Within PBE, TlRbPb2I6 (P4/mmm) is found to have a direction-averaged hole mass mh (harmonic mean) of 0.131 mₑ.